r2SCAN+rVV10 gives C9H14Br5Cu2N (P-1) an elastic constant C$_{11}$ of 25.0 GPa, an elastic constant C$_{12}$ of 10.5 GPa, an elastic constant C$_{13}$ of 8.0 GPa, an elastic constant C$_{22}$ of 17.8 GPa, an elastic constant C$_{23}$ of 9.9 GPa and an elastic constant C$_{33}$ of 20.7 GPa. r2SCAN predicts that NbMnGa$_2$ (P4/mmm, #123) has a nearest-neighbour Mn–Ga distance of 2.78 angstrom and a nearest-neighbour Nb–Ga distance of 2.78 angstrom. r2SCAN+U gives NdNiO$_2$ (P4/mmm, #123) an Im ε$_{inter}$ at ħω = 3 eV of 3.1 and an Im ε$_{inter}$ at ħω = 5 eV of 3.9. r2SCAN gives YFeGa4 (P21/m) a largest spin magnetic moment in an atom-centered sphere of 2.14 Bohr magnetons. r2SCAN gives Ca3UNp2N6 (C2/m) a U magnetic moment of 1.10 Bohr magnetons. r2SCAN+U predicts that Li$_4$FeNbTe$_2$O$_{12}$ (P1, #1) has a formation energy from the elements of -1.97 eV per atom. r2SCAN+U gives Cs$_2$Co$_3$FeF$_{12}$ (R$\bar{3}$m, #166) a formation energy from the elements of -2.59 eV per atom. HSE06 gives K$_4$UO$_2$(CO$_3$)$_3$ (C2/c, #15) a calculated minimum direct band gap of 4.26 eV, a calculated fundamental gap including spin–orbit effects of 4.06 eV and a calculated direct gap E$_g$,dir with spin-orbit coupling included of 4.06 eV. r2SCAN predicts that YNi2Sn (P63/mmc) has an unscreened Drude plasma frequency ħω_p of 4.61 eV, a minimum Drude plasma frequency over polarization directions of 3.15 eV, a lowest-energy plasmon of 14.05 eV, a LSPR quality factor −ε′/ε″ (λ = 633 nm) of 0.27, a solar absorptance of an opaque sample of 43 % and a visible light transmittance of a 10 nm film of 40 %. r2SCAN predicts that Sc$_4$RuPd$_3$ (P4/mmm, #123) has a plasma frequency of 5.41 eV, a square root of the mean-square Fermi velocity of 6.53 ×10⁵ m/s, a bulk resistivity × electron mean free path of 11.6 ×10⁻¹⁶ Ω m², a plasma frequency along the direction where it is lowest of 4.85 eV, a maximum plasma frequency of 6.39 eV and a product of resistivity and electron mean free path along the most favourable axis of 9.10 ×10⁻¹⁶ Ω m². r2SCAN+U+rVV10 gives Rb2NiCl5 (I4mm) an E$_{hull}$ of 85 meV/atom and a crystal density of 2.98 g/cm^3. r2SCAN+rVV10 gives the 119Sn Mössbauer spectrum of KSn2Se4 (Cm) a site-averaged isomer shift δ$_{IS}$ (CaSnO$_3$ or SnO$_2$ reference) of 1.99 mm/s. r2SCAN gives MgAgGa14 (P4/mmm) an atomic volume of 17.8 Å³ per atom. r2SCAN gives NdZnAsO (P4/nmm, #129) a K/μ of 1.92, a longitudinal elastic wave velocity (v$_l$) of 4.44 km/s, a transverse elastic wave velocity v$_t$ of 2.46 km/s, an average acoustic velocity of 2.74 km/s, a Debye characteristic temperature of 309 K and a minimal lattice thermal conductivity (k$_{min}$) of 0.75 W/(m K). r2SCAN predicts that TiIrZn$_2$ (P2$_1$/m, #11) has an average interband dielectric loss factor ε″ over the 800–2500 nm band of 31. r2SCAN gives Sr$_2$RhTaO$_6$ (Fm$\bar{3}$m, #225) an elastic constant C$_{11}$ of 387 GPa, an elastic constant C$_{12}$ of 90.0 GPa and an elastic constant C$_{44}$ of 73.4 GPa. r2SCAN+rVV10 gives NaCuCl4 (P21/c) a calculated minimum direct band gap of 0.98 eV. r2SCAN+U gives CaFeSbO5 (C2/c) a V$_{zz}$ at the Sb nucleus of -3.92 ×10²¹ V/m², a Sb quadrupolar asymmetry parameter η$_Q$ of 0.44, a magnitude of the Sb quadrupole coupling constant of 51.5 MHz and a max. NQR freq. (Sb) of 14.9 MHz. r2SCAN gives SrNi2 (C2/m) a Ni 3d orbital occupancy per atom of 9.0 and an occupied Ni 3d band centre relative to E$_F$ of -1.44 eV. r2SCAN+rVV10 predicts that La$_3$SnS$_6$ (Cmc2$_1$, #36) has a mean atoms-in-molecules (AIM) charge on La of 1.94 e, a mean atoms-in-molecules (AIM) charge on Sn of 1.28 e and a mean atoms-in-molecules (AIM) charge on S of -1.18 e. r2SCAN gives CaAu$_2$GaSn (P4/nmm, #129) an Im ε$_{inter}$ at ħω = 3 eV of 11 and an Im ε$_{inter}$ at ħω = 5 eV of 6.5. r2SCAN+rVV10 gives C$_8$H$_{18}$N$_8$O$_4$S$_2$ (P2$_1$/c, #14) a valence-band separation E$_{v1}$ − E$_{v2}$ of 0.00 eV. r2SCAN+U predicts that KV$_4$O$_8$ (C2/m, #12) has a m$_e$* (DOS) of 2.1 mₑ, a conduction band effective density of states N$_c$ at room temperature of 7.5e+19 cm^-3, an energy of the next same-spin conduction band above the lowest conduction band of 0.14 eV, an energy offset to the CBM of the other spin channel of 0.94 eV, a hole effective mass m$_h$* of 5.8 mₑ and an effective hole mass for density of states calculations of 4.7 mₑ. r2SCAN+rVV10 shifted to the HSE06 gap predicts that C$_{20}$H$_{30}$Cl$_2$O$_2$P$_2$Pt (P$\bar{1}$, #2) has a long-wavelength index of refraction of 1.78, a high-frequency dielectric constant ε$_∞$ of 3.16, a refractive index at 589 nm of 1.82, an optical anisotropy Δn in the long-wavelength limit of 0.177, a refractive-index anisotropy at 589 nm of 0.202 and a constringence of 28. r2SCAN+rVV10 shifted to the HSE06 gap predicts that C$_{15}$H$_6$BrNO$_3$ (P$\bar{1}$, #2) has an index of refraction at 45° to the b-axis for a wavelength of 589 nm of 1.55, a RI at 589 nm (vibration direction 43° from a) of 2.34 and a n(589 nm) at 13° from c of 2.46. r2SCAN gives La$_3$Ir$_2$Cu$_4$ (C2/m, #12) a formation energy from the elements of -0.40 eV per atom. r2SCAN+U predicts that SnV$_3$O$_9$ (Cc, #9) has a N$_V$ (300 K) of 2.5e+20 cm^-3, an E(VB) − E(VB−1) in the spin channel of the valence-band maximum of 0.05 eV and an energy separation between the spin-up and spin-down valence-band maxima of 2.40 eV. r2SCAN+U gives MgPuF5 (C2/c) a Pu 6d orbital occupancy per atom of 0.9, an occupied Pu 6d band center relative to the valence band maximum of -5.89 eV, a Pu 5f orbital occupancy per atom of 5.2, an occupied Pu 5f band center relative to the valence band maximum of -0.38 eV, a F 2p orbital occupancy per atom of 5.6 and an occupied F 2p band center relative to the valence band maximum of -5.29 eV. r2SCAN+U gives KMgFe(PO$_4$)$_2$ (P2$_1$/c, #14) an effective mass of holes in the b direction of 7.8 mₑ and an effective mass of holes at 2° to the c-axis of 17 mₑ. r2SCAN+rVV10 shifted to the HSE06 gap gives Sr$_3$AsP$_2$ (P$\bar{6}$2m, #189) a calculated onset energy in excess of the band gap E$_g$ of 0.85 eV, a direct absorption onset at α = 10 μm⁻¹ of 2.34 eV, an α$_{dir}$(589 nm) of 1.8 per μm and a photovoltaic efficiency limit of a 0.5 μm film from direct optical transitions of 11.4 %. r2SCAN predicts that ScHf2Pd4Ge4 (Immm) has a real part of the dielectric function at 633 nm of 6.5 and an ε″(633 nm) of 20. r2SCAN gives Ba$_2$CuAg (Pmc2$_1$, #26) a Ba 5p orbital occupancy per atom of 6.0, an occupied Ba 5p band centre relative to E$_F$ of -14.40 eV, a Cu 3d orbital occupancy per atom of 9.9, an occupied Cu 3d band centre relative to E$_F$ of -2.67 eV, an Ag 4d orbital occupancy per atom of 9.9 and an occupied Ag 4d band centre relative to E$_F$ of -5.09 eV.